PBEsol run on beta-Lu2Si2O7, beryllium dopant on a silicon site (BeSi), 1 in 6 finished: total spin magnetic moment of the cell = 2 Bohr magnetons, highest spin moment of any atom = 0.392 Bohr magnetons
PBEsol run on orthorhombic intermetallic VRh2Pt [Ama2, No. 40], neutral rhodium-site vacancy (v_Rh) (next to 2 Pt, 6 Rh and 4 V), 32-atom cell finished: average DOS within approximately ±0.4 eV of the Fermi level = 0.818 states/eV per atom
r²SCAN run on monoclinic Ga4N3P [Pm, No. 6], arsenic dopant on a nitrogen site (AsN) (site 3 of 3), 1 in 12 finished: substitution energy = 1.18 eV
r²SCAN run on orthorhombic intermetallic RuNi5Al6 [Cmmm, No. 65], (010) slab, 12.3 Å film finished: average DOS within approximately ±0.2 eV of the Fermi level = 0.475 states/eV per atom